DFT results

| Crystal | Symmetry | Case | Method | Calculated maximum gap around the Fermi energy [eV] | Calculated HOMO-LUMO energy gap ΔE_HL [eV] |
|---|---|---|---|---|---|
| Ge2SSe3 | C2, no. 5 | neutral Se-site vacancy (site 2 of 2), 48-atom simulation cell | DFT-HSE06 | 2.061 | 2.061 |